DFT results

Q: What does PET-OMat-S (machine-learned potential) give for Ga<sub>3</sub>Ni<sub>2</sub> (0001) (space group P-3m1) (film thickness 4.9 Å)?
A: The surface formation energy is 1.24 J/m2.

Task: estimate the PBEsol result for the (010) surface of PdNiSi2 (space group Pmc21) (11.7 Å film).
Answer: work function φ 4.37 eV

Task: estimate the LAK result for HfO<sub>2</sub> (100) (space group P4<sub>2</sub>/nmc) (film thickness 7.1 Å).
Answer: electron affinity (EA) 1.82 eV
As measured, HfO2 (phase not stated) has an electron affinity of 2.7 eV.

Q: What does RPBE give for Cu<sub>3</sub>Pt (space group Pm-3m)?
A: The mixing energy relative to Cu and Pt in the Fm-3m structure is -133.7 meV per atom.

Q: What does r2SCAN give for PdSe (11-20) (space group P6<sub>3</sub>/mmc) (film thickness 7.6 Å)?
A: The work function φ is 5.13 eV.

Q: What does HSE06 give for O<sub>4</sub>TiV (100) (space group Cmmm) (film thickness 12.8 Å) (remark: doubtful: differences from other cells or methods may come from unequal k-meshes, smearings or other settings)?
A: The maximum local spin moment is 0.757 Bohr magnetons.

Task: estimate the MACE-MPA-0+D3(BJ) (machine-learned potential) result for a Sb atom occupying a Se lattice site (site 3 of 3) in ordered SnSe<sub>1.75</sub>S<sub>0.25</sub> (space group P3m1) (1 of 21 replaced).
Answer: substitution energy E<sub>sub</sub> 1.16 eV

Q: What does PBEsol give for ordered Ga<sub>0.5</sub>Al<sub>0.5</sub>As<sub>0.5</sub>Sb<sub>0.5</sub> (space group R3m)?
A: The cell volume per atom is 26.0 Å³ per atom.

Task: estimate the PBEsol result for the (11-20) surface of InGaTe2 (space group R-3m) (4.2 Å film).
Answer: VBM depth below vacuum 5.19 eV

Q: What does PBEsol give for a neutral C vacancy in H-phase AlCTi<sub>2</sub> (32-atom cell, μ<sub>i</sub> = μ<sub>i</sub>(pure element))?
A: The E<sub>form</sub> is 3.06 eV.

Task: estimate the vdW-DF result for N<sub>2</sub>SrZn<sub>2</sub> (110) (space group P2/m) (film thickness 5.1 Å).
Answer: DOS near E<sub>F</sub> (about ±0.2 eV) 0.063 states/eV per atom

Task: estimate the PBE result for a neutral Ge vacancy (site 1 of 2) in ordered Ge<sub>0.75</sub>Si<sub>0.25</sub>O<sub>2</sub> (space group P2/m) (periodic cell with 48 atoms).
Answer: average nearest-neighbor outward relaxation at the defect site 0.070 angstrom and maximum host-atom displacement 0.101 angstrom

Q: What does PBEsol give for a neutral P vacancy in zinc-blende GaP (space group F-43m) (32-atom cell)?
A: The average nearest-neighbor outward relaxation at the defect site is -0.190 angstrom and the maximum host-atom displacement is 0.190 angstrom.

Q: What does HSE06@PBE give for a neutral Se vacancy (next to 3 Cd and 1 Zn) in ordered Cd<sub>0.6</sub>Zn<sub>0.4</sub>S<sub>0.6</sub>Se<sub>0.4</sub> (space group Cm) (periodic cell with 30 atoms)?
A: The calculated largest E<sub>g</sub> near the Fermi energy is 1.893 eV and the calculated occupied-unoccupied gap is 1.893 eV.

Q: What does LDA give for the (11-20) surface of Ge2SiC (space group P3m1) (5.3 Å film)?
A: The DOS near E<sub>F</sub> (about ±0.2 eV) is 0.651 states/eV per atom.

Q: What does PBE give for a (010) film of NbMn (about 11 Å thick ({110} on the underlying cubic axes), with Fe for the outermost Mn)?
A: The work function φ is 4.21 eV.

Q: What does LDA give for FeMnNi (11-20) (space group P3m1) (film thickness 3.6 Å) (remark: doubtful)?
A: The work function φ is 4.57 eV.

Q: What does r2SCAN+D3(BJ) give for a two-dimensional crystal of Mo<sub>3</sub>Se<sub>5</sub>Te (space group Cm) (2 monolayers) (remark: doubtful)?
A: The electron affinity (EA) is 3.77 eV.

Task: estimate the MACE-MPA-0 (machine-learned potential) result for Al<sub>2</sub>LuO<sub>9</sub>Y<sub>3</sub> (space group P31m).
Answer: frequency of the highest optical mode at Γ in the computed cell 693.7 1/cm

Q: What does PBE give for δ-Al<sub>3</sub>Pd<sub>2</sub>?
A: The DOS near E<sub>F</sub> (about ±0.4 eV) is 0.246 states/eV per atom.

Q: What does MACE-MPA-0 (machine-learned potential) give for the (010) surface of PtNiGeSi (space group Pmc21) (5.9 Å film)?
A: The surface formation energy is 1.53 J/m2.

Q: What does AM05 give for rock-salt MgSe (space group Fm-3m)?
A: The frequency of the highest optical mode at Γ in the computed cell is 236.2 1/cm.

Task: estimate the r2SCAN result for a neutral Ti vacancy (site 1 of 2) in BaO<sub>9</sub>Sr<sub>2</sub>Ti<sub>3</sub> (space group P-3m1) (periodic cell with 30 atoms).
Answer: average nearest-neighbor outward relaxation at the defect site 0.179 angstrom and maximum host-atom displacement 0.229 angstrom

Q: What does PBEsol give for a Pt atom occupying a Hf lattice site in a sheet of HfSe<sub>2</sub> (1 of 12 replaced)?
A: The electron affinity (EA) is 4.98 eV.